Calculated properties

| formula | space group | functional | atomic volume [A^3/atom] |
|---|---|---|---|
| Mg3GaN | Pm-3m | vdW-DF2 | 16.3 |